Simulation summary

We ran N12 on S on the P site in chalcopyrite-type zinc tin phosphide (1 out of 16) and found that its calculated largest gap near E$_{F}$ is 0.803 eV and its calculated ε(lowest unoccupied) − ε(highest occupied) is 0.000 eV. When undoped ZnSnP2 (I-42d) is measured, the band gap is 1.62 eV. When Sc on the La site (3-fold site) in LaB$_{2}$C in #166 (1 out of 6) is calculated with HSE06 hybrid DFT, the substitutional energy is 0.18 eV. When Hf substituting for Zr in Zr2Ir3PtSi4 in C222 (1 in 6) is calculated with r2SCAN+D3(BJ)+SOC (remark: doubtful: it includes the strain energy of another functional's geometry), the substitutional energy is 0.46 eV. We ran HSE06 hybrid DFT on the (001) surface of zinc metagermanate (ZnGeO$_{3}$) in #62 (5.0 Å thick film) and found that its ⟨d$_{NN}$⟩ is 1.848 Å, its extent of the slab's atomic coordinates along the surface normal is 4.173 Å and its shortest interatomic contact is 1.749 Å.